{"compound": "gas-phase dissociative ionization e⁻ + MoCl4(PMe3)2 → MoCl4(PMe3) + PMe3⁺ + 2 e⁻", "method": "PBE0-D3(BJ)//ωB97X-D3(BJ)", "remark": "not checked against measurements", "thermodynamic threshold (T = 0 K) [eV]": 8.99}
{"compound": "gas-phase dissociative electron attachment e⁻ + AlMeCl2 → AlMeCl + Cl⁻", "method": "r2SCAN-D4//ωB97X-D3(BJ)", "remark": "not checked against measurements", "thermodynamic threshold (T = 0 K) [eV]": 1.46}